1. Si(100)-(2×1) with H-saturated dimers (1 H on each dimer Si), one impact of a neutral 25 eV Ar atom, incident along the normal, on a line that passes 0.35 Å from H 1.4 Å above the top and 0.28 Å from Si at the top, slab at 0 K: r2SCAN (remark: not checked against measurements; a longer run might end differently; one trajectory, not a mean) lasting energy change (of the relaxed slab and whatever left it, at rest, over the untouched slab and the free projectile) 2.67 eV
2. bare monoclinic HfO2(-111), one impact of a neutral 50 eV Ar atom, incident along the normal, aimed at a point 0.1 Å from the highest atom, which is O, on a line that passes 0.10 Å from O at the top and 1.82 Å from Hf 0.9 Å below the top, slab at 0 K: RPBE on r2SCAN geometries (remark: not checked against measurements; one trajectory, not a mean) lasting energy change (of the relaxed slab and whatever left it, at rest, over the untouched slab and the free projectile) 1.19 eV